Task: estimate the harmonic transition-state theory on rev-vdW-DF2 result for the loss of one O atom from adsorbed CHCHO to the Rh(111) surface, leaving C2H2* and O* (remark: this method missed its lab check on barriers).
Answer: log10 k_f(200 °C) in s⁻¹ 0.0, log10 k_f(300 °C) in s⁻¹ 2.2, log10 k_f(400 °C) in s⁻¹ 3.8 and log10 of the backward rate constant in site⁻¹ s⁻¹ at 300 °C and unit coverages -0.5